Computed values

W2MoSe9 (space group Cmmm); GGA-PBE; atomic volume: 32.8 Å3/atom
CuFeC2O6 (space group R-3), (0001)-plane biaxial strain: -1.5%; GGA-PBE; strain perpendicular to the (0001) plane: 1.600 %